An O atom (bonded to 1 In and 2 Zn; 3.50 Å from the defect) at an O vacancy holding one H (charge -1; as H on metal; the missing O was bonded to 1 Ga and 3 Zn; nearest metals Zn at 2.0 Å, Ga at 2.2 Å, Zn at 2.5 Å, Zn at 2.5 Å and Zn at 2.7 Å) in amorphous InGaZnO₄ with a low mass density of 5.53 g cm⁻³ was studied in r2SCAN meta-GGA (remark: not checked against measurements; a learned potential made the glass; it may ionize in a larger cell; metals trap two of the electrons, and in HSE06 such forms are almost never as stable as charge +1; without the cell's charged background, about 0.2 eV higher per unit of positive charge; with the core hole its sign may differ), where its initial-state chemical shift of the O 1s binding energy from its mean in the defect-free film equals -0.84 eV and its O 1s BE shift (initial state only, same atom, defective minus pristine) equals -0.13 eV.